## INT3 species formed when water, helped by NH3, cleaves the Si-N bond of the silicon nitride cluster model Si(NH2)F2-NHSiH3 in aqueous solution, 3 further explicit waters, etchant at 1 mol/L, associative path; at this point: adduct
ωB97M-V/SMD//B3LYP-D4 results
bond order (Wiberg) of the Si–N linkage to the departing fragment: 0.60
partial charge on the central Si from IAO population analysis: 1.86 e
leaving N atom charge (IAO): -1.17 e